Calculated properties

We ran HSE06 on Ge_Sb in AlSb (net charge -1 e) and found that its interatomic separation r(Ge-Al) for the 4 Al atoms closest to Ge is 2.48 angstrom and its k_stretch(Ge–Al) for the 4 nearest Al atoms is 6.0 eV/Å².